DFT results

| Formula | Symmetry | Method | Result |
|---|---|---|---|
| TaNiPt | Ama2 | r2SCAN | states at the Fermi level per eV per atom of its element (Ta 5d) 0.50; states at the Fermi level per eV per atom of its element (Ni 3d) 0.24; states at the Fermi level per eV per atom of its element (Pt 5d) 0.15 |
| V2CSe2 | P-3m1 | r2SCAN+rVV10 | states at the Fermi level per eV per atom of its element (V 3d) 0.39; states at the Fermi level per eV per atom of its element (C 2p) 0.040; states at the Fermi level per eV per atom of its element (Se 4p) 0.10 |